Computed values

crystal & space group & system & functional & remark & result \\
\hline
gas-phase reaction of AlCl3 with (CH3)3CNH2 to form Al((CH3)3CNH)Cl2 by proton transfer and HCl elimination & - & - & collision-limit rate theory on r²SCAN-D4//ωB97X-D3(BJ) & the same calculation in ωB97M-V missed its lab check on rates; no saddle was found, and the real rate may be far lower; the pair may be trapped as a complex & upper bound on log10(k$_∞$/cm³ molecule⁻¹ s⁻¹) at 100 °C -18.2; upper bound on log10(k$_∞$/cm³ molecule⁻¹ s⁻¹) at 200 °C -16.6; upper bound on log10(k$_∞$/cm³ molecule⁻¹ s⁻¹) at 300 °C -15.5; upper bound on log10(k$_∞$/cm³ molecule⁻¹ s⁻¹) at 400 °C -14.8 \\
α-cristobalite SiO$_2$(101) slab with single (Q3) silanols at a coverage of 4.9 nm⁻² & - & N atom (in C9H17N2Zr; bonded to 2 C and Zr; accepting an H bond from O; one of 2 alike) of the adsorbed product of the step O-H* + ZrCp(NMe2)3 → O-Zr(C5H5)(NMe2)2* + HNMe2, coverage 0.61 per nm² & r²SCAN+rVV10 & the product may have lower forms & nitrogen–carbon bond length 1.46 Å; nitrogen–zirconium bond length 2.13 Å; length of the hydrogen bond accepted from oxygen, measured between H and the acceptor 1.64 Å; height z (z = 0 at the top heavy atom of the adsorbate-free surface) 2.1 Å \\
substitutional Si at the Ni site of the Σ5 (310)[001] symmetric tilt grain boundary in CsCl-type NiAl & - & one solute atom per 0.78 nm² & DFT-PBEsol & not checked against measurements & Rice-Wang ΔW$_{sep}$ per solute, most favorable free-surface site on either side of the fracture (< 0 embrittling) -1.10 eV \\
surface reaction TiBr$_4$(ad) → TiBr$_3$(ad) + Br(ad) on the Si termination of C54-TiSi$_2$(111) in the presence of 17.6 preadsorbed Ti atoms per nm² & - & 1.36 nm² cell & optB88-vdW//rev-vdW-DF2 & the same calculation in rev-vdW-DF2 missed its lab check on clean surfaces' barriers; the clean surface's value is doubtful & transition-state energy relative to that on the clean surface, both referenced to the gas phase -5.15 eV \\
zinc-blende GeSi & F-43m & interstitial Fe, ordered model, neutral, 2 unpaired electrons, 1e20 defects/cm³ & r²SCAN + T-matrix and Boltzmann transport & this method missed its lab check; leaves out scattering by the defect's spin or reorientation; the real, disordered material conducts heat much less well & κ$_{ph}$ at 300 K for a 20 nm phonon-boundary scattering length 8.74 W/(m·K); κ$_{ph}$ at 300 K for a 100 nm phonon-boundary scattering length 20.2 W/(m·K); κ$_{ph}$ at 300 K for a 1000 nm phonon-boundary scattering length 41.5 W/(m·K) \\
amorphous indium gallium zinc oxide with an atomic ratio of In:Ga:Zn = 2:2:1 & - & O atom (neighbours Ga at 1.87 Å (which has 4 O), Ga at 1.95 Å (5 O), In at 2.16 Å (5 O), Zn at 2.24 Å (6 O)), defect-free, quenched sample 3 & r²SCAN ΔSCF & not checked against measurements; a learned potential made the glass & O 1s chemical shift in binding energy, referenced to the average of all O sites in the defect-free film 0.58 eV \\
a-SiC:H with 42 at.% H (modeled as Si$_{40}$C$_{44}$H$_{60}$) & - & reaction Si-C + H2O → Si-OH + H-C of one molecule with one Si-C bond, at one 1.86 Å bond picked as typical, with the attacked Si bonded to 1 H and 3 C, and the leaving C to 4 Si at angles of 95°, 104° and 109° to the bond, before the molecule comes & r²SCAN+rVV10 & the glass is a bond-switching model & Bader charge on the attacked Si atom 2.76 e; Bader charge on the leaving C atom -2.66 e \\
AlH(N(CH3)2)2 adsorbed on Al-terminated Al3Ta(110) & - & - & optB88-vdW//rev-vdW-DF2 & the same calculation in rev-vdW-DF2 missed its lab check on binding energies & harmonic free energy of adsorption at 10 Pa and 200 °C -1.44 eV; harmonic free energy of adsorption at 10 Pa and 300 °C -1.12 eV; harmonic free energy of adsorption at 10 Pa and 400 °C -0.81 eV \\
Si3N4 & P63/m & β-Si3N4-type structure, in shear on (01-10) along [2-1-10], other stresses relaxed & DFT-r2SCAN & - & true (Cauchy) shear stress when sheared by 19.2% 21.6 GPa; true (Cauchy) shear stress when sheared by 20.1% 21.6 GPa \\
HfO$_2$/Ga-terminated GaAs(001) & - & Ga atom (bonded to 1 H at 1.55 Å, 1 O at 1.87 Å and 2 As at 2.43 to 2.44 Å; 0.6 Å into the GaAs from the interface) in a stack & DFT-HSE06 & one small model of the interface & IAO-derived net atomic charge q(Ga) in the ground state 0.43 e \\
(0001)-oriented LaF$_3$ surface & - & reaction La* + 3 F* + 2 SiBr4(g) → La vacancy + LaFBr2(g) + 2 SiFBr3(g) at a top La atom (originally bonded to 9 F), 1.33 nm² cell & ωB97M-V//r²SCAN+rVV10 & r2SCAN+rVV10 missed its lab check on which materials etch & overall energy of reaction per atom etched 5.34 eV \\
cubic GaRu & Pm$\bar{3}$m & γ-line for a rigid shift of 1/2[1$\bar{1}$1] on the (110) plane & RPBE on r²SCAN geometries & not checked against measurements & γ$_{us}$ (normal and lateral relaxation) 578 mJ/m² \\